[Ga(H₂O)₆]³⁺ + C₇H₅N₂⁻ ⇌ [Ga(C₇H₆N₂)(OH)(H₂O)₄]²⁺ + H₂O in water, ligand, in any protonation state: benzimidazole
functional: ωB97M-V/SMD//B3LYP-D4 with 12 explicit outer waters
remark: this method missed its lab check; the method's mean absolute error on like measurements is 2.5 log units
log10 of the binding constant at 25 °C: 15.2
standard Gibbs energy of reaction at 25 °C: -86.8 kJ/mol

[Bi(C₃H₄N₂)(H₂O)₇]^3+ + C₃H₄N₂ <=> [Bi(C₃H₄N₂)₂(H₂O)₆]^3+ + H₂O (aqueous), ligand, in any protonation state: imidazole
functional: PBE0-D3(BJ)/SMD//B3LYP-D4 with 12 explicit outer waters
remark: the same calculation in ωB97M-V/SMD missed its lab check; the method's mean absolute error on like measurements is 3.3 log units
log10 of the binding constant at 25 °C: 3.1

the aqueous equilibrium [HfCl2(H2O)5]²⁺ + Cl⁻ ⇌ [HfCl3(H2O)4]⁺ + H2O
functional: ωB97M-V/C-PCM//B3LYP-D4 with no outer waters
remark: the same calculation in ωB97M-V/SMD missed its lab check
log10 of the binding constant at 25 °C: 12.4

ligand substitution in aqueous medium according to [Ga(C₂H₄NO₂)₂(H₂O)₂]⁺ + C₂H₄NO₂⁻ → [Ga(C₂H₄NO₂)₃] + 2 H₂O, ligand, in any protonation state: glycinate
functional: PBE0-D3(BJ)/SMD//B3LYP-D4 with 12 explicit outer waters
remark: the same calculation in ωB97M-V/SMD missed its lab check; the method's mean absolute error on like measurements is 3.3 log units
log10 of the binding constant at 25 °C: 9.7

aqueous complexation reaction Ru(H₂PO₄)₂(H₂O)₄⁺ + H₂PO₄⁻ = Ru(H₂PO₄)₃(H₂O)₃⁰ + H₂O, ligand, in any protonation state: phosphate
functional: LC-ωPBE-D3(BJ)/SMD//B3LYP-D4 with no outer waters
remark: the same calculation in ωB97M-V/SMD missed its lab check; the method's mean absolute error on like measurements is 10.4 log units
log10 of the binding constant at 25 °C: 8.0

the aqueous equilibrium [Ca(H2O)9]²⁺ + Br⁻ ⇌ [CaBr(H2O)6]⁺ + 3 H2O
functional: PBE0-D3(BJ)/SMD//B3LYP-D4 with no outer waters
remark: the same calculation in ωB97M-V/SMD missed its lab check; the method's mean absolute error on like measurements is 10.0 log units
log10 of the binding constant at 25 °C: 7.6

[Ti(H₂O)₆]³⁺(aq) + C₄H₄O₆²⁻(aq) ⇌ [Ti(C₄H₄O₆)(H₂O)₄]⁺(aq) + 2 H₂O, ligand, in any protonation state: L-tartrate
functional: LC-ωPBE-D3(BJ)/SMD//B3LYP-D4 with no outer waters
remark: the same calculation in ωB97M-V/SMD missed its lab check; the method's mean absolute error on like measurements is 10.4 log units
log10 of the binding constant at 25 °C: 20.7

the aqueous equilibrium [Rh(H2O)6]³⁺ + C3H4N2 ⇌ [Rh(C3H4N2)(H2O)5]³⁺ + H2O, ligand, in any protonation state: pyrazole
functional: ωB97M-V/C-PCM//B3LYP-D4 with no outer waters
remark: the same calculation in ωB97M-V/SMD missed its lab check
log10 of the binding constant at 25 °C: 11.9

[Au(C₃H₄N₂)(H₂O)₃]^3+ + C₃H₄N₂ <=> [Au(C₃H₄N₂)₂(H₂O)₂]^3+ + H₂O (aqueous), ligand, in any protonation state: imidazole
functional: r²SCAN-D4/SMD//B3LYP-D4 with no outer waters
remark: the same calculation in ωB97M-V/SMD missed its lab check; the method's mean absolute error on like measurements is 10.1 log units
log10 of the binding constant at 25 °C: 19.8

the aqueous equilibrium [VO(H2O)5]²⁺ + H3SiO4⁻ ⇌ [VO(H3SiO4)(H2O)4]⁺ + H2O, ligand, in any protonation state: silicate
functional: ωB97M-V/SMD//B3LYP-D4 with no outer waters
remark: this method missed its lab check; the method's mean absolute error on like measurements is 9.3 log units
log10 of the binding constant at 25 °C: 17.3
standard Gibbs energy of reaction at 25 °C: -99.0 kJ/mol

C₅H₈NO₂⁻ binding to [Ga(H₂O)₆]³⁺ in water to give [Ga(C₅H₈NO₂)(H₂O)₄]²⁺ with release of 2 H₂O, ligand, in any protonation state: L-prolinate
functional: ωB97M-V/C-PCM//B3LYP-D4 with no outer waters
remark: the same calculation in ωB97M-V/SMD missed its lab check
log10 of the binding constant at 25 °C: 30.8

formation of [Sc(C₂H₄NO₂)₂(H₂O)₃]⁺ from [Sc(C₂H₅NO₂)(OH)(H₂O)₄]²⁺ and C₂H₄NO₂⁻ with release of 2 H₂O in aqueous solution, ligand, in any protonation state: glycinate
functional: PBE0-D3(BJ)/SMD//B3LYP-D4 with no outer waters
remark: the same calculation in ωB97M-V/SMD missed its lab check; the method's mean absolute error on like measurements is 10.0 log units
log10 of the binding constant at 25 °C: 12.9

reaction of [Ba(H₂O)₉]²⁺ with C₄H₄O₆²⁻ in water to give [Ba(C₄H₄O₆)(H₂O)₆] and 3 H₂O, ligand, in any protonation state: L-tartrate
functional: r²SCAN-D4/SMD//B3LYP-D4 with 12 explicit outer waters
remark: the same calculation in ωB97M-V/SMD missed its lab check; the method's mean absolute error on like measurements is 2.9 log units
log10 of the binding constant at 25 °C: 5.1

aqueous-phase ligand exchange [Au(C₂H₃O₂)(H₂O)] + C₂H₃O₂⁻ ⇌ [Au(C₂H₃O₂)₂]⁻ + H₂O, ligand, in any protonation state: acetate
functional: ωB97M-V/SMD//B3LYP-D4 with no outer waters
remark: this method missed its lab check; the method's mean absolute error on like measurements is 9.3 log units
log10 of the binding constant at 25 °C: 7.3
standard Gibbs energy of reaction at 25 °C: -41.6 kJ/mol

[Ir(H₂O)₆]³⁺ + C₂H₂N₃⁻ ⇌ [Ir(C₂H₃N₃)(OH)(H₂O)₄]²⁺ + H₂O in water, ligand, in any protonation state: 1,2,4-triazole
functional: DLPNO-CCSD(T)/CBS//B3LYP-D4 plus ωB97M-V/SMD solvation with no outer waters
remark: the same calculation in ωB97M-V/SMD missed its lab check; the method's mean absolute error on like measurements is 9.5 log units
log10 of the binding constant at 25 °C: 29.3

the aqueous equilibrium [Au(C2H4O2)(OH)(H2O)2]²⁺ + C2H3O2⁻ ⇌ [Au(C2H3O2)2(H2O)2]⁺ + H2O, ligand, in any protonation state: acetate
functional: ωB97M-V/C-PCM//B3LYP-D4 with no outer waters
remark: the same calculation in ωB97M-V/SMD missed its lab check
log10 of the binding constant at 25 °C: 28.0